{"formula": "Y2TiRh3", "sg": "P4/mmm", "xc": "r2SCAN+SOC", "volume [Å³/atom]": 18.2}